First-principles data

formula & symmetry & functional & elastic constant (C46) [GPa] \\
\hline
La3Co2Ga4 & C2/m & r2SCAN & 8.8 \\